{"compound": "TiMnB", "space_group": "Fmmm", "method": "SevenNet-l3i5 (machine-learned potential)", "volume [Å³ per atom]": 10}
{"compound": "tetragonal ZnCdTe2 (zinc cadmium telluride)", "space_group": "P-4m2", "method": "PBEsol+D3(BJ)", "energy of mixing from ZnTe and CdTe in the F-43m structure [meV/atom]": 6.675}
{"compound": "hexagonal LaCl3", "space_group": "P63/m", "system": "neutral Cl vacancy, 24-atom cell, La-rich", "method": "PET-OMat-S (machine-learned potential)", "defect formation energy [eV]": -0.2}
{"compound": "trigonal ZrSiC2", "space_group": "P3m1", "system": "(11-20)-oriented surface, slab thickness = 5.0 Å", "method": "r2SCAN+SOC", "computed band gap [eV]": 0.0}
{"compound": "monoclinic intermetallic Ru2Ni2Cu", "space_group": "C2/m", "system": "(001)-oriented surface, slab thickness = 16.1 Å", "method": "DFT-PBEsol", "density of states within about 0.2 eV of the Fermi level [states/eV per atom]": 1.389}
{"compound": "monoclinic PdPtTe2 (palladium platinum telluride)", "space_group": "P21/m", "system": "(010)-oriented surface, slab thickness = 8.0 Å", "method": "rev-vdW-DF2", "density of states within about 0.2 eV of the Fermi level [states/eV per atom]": 0.528}
{"compound": "In3Ga5Se8 (indium gallium selenide)", "system": "freestanding sheet", "method": "DFT-PBE", "computed band gap [eV]": 1.8}
{"compound": "tetragonal intermetallic TaRu2Al", "space_group": "P4/mmm", "method": "DFT (r2SCAN)", "density of states within about 0.4 eV of the Fermi level [states/eV per atom]": 0.222}
{"compound": "bcc elemental iron", "system": "(001)-oriented surface, slab thickness = 7.0 Å", "method": "DFT-PBEsol", "net moment [μB per atom]": 2.5}
{"compound": "CsPt2Se3", "space_group": "R-3m", "method": "LAK", "energy of formation [eV per atom]": -0.8}
{"compound": "alpha-germanium(II) telluride", "system": "(11-20)-oriented surface, slab thickness = 4.2 Å", "method": "PET-OMat-S (machine-learned potential)", "surface energy [J/m²]": 0.2}
{"compound": "L10 NiCu", "method": "DFT (LDA)", "mean Fermi velocity [10⁵ m/s]": 2.978}